Computed values

Ir2Ti6GaSr7O24 (space group P1) was studied in r²SCAN, where its energy of formation equals -2.9 eV/atom.